DFT-HSE06 run on GaAlSb2 [P-4m2], Ti on Al's site, an ordered alloy (remark: spin-orbit coupling matters here, and is left out; less sure for a partly filled d or f shell; this method missed its lab check) finished: acceptor ionization energy (0/-) = 0.73 eV, acceptor level (0/-) below Ec = 0.36 eV
DFT-HSE06 run on 1T-hafnium disulfide [P-3m1], nitrogen interstitial (remark: a lower state may be missing; a charge may not be stable; this method missed its lab check) finished: donor level (+/0) above Ev = 0.21 eV, donor ionization energy (+/0) = 1.65 eV, acceptor ionization energy (0/-) = 0.35 eV, acceptor level (0/-) below Ec = 1.52 eV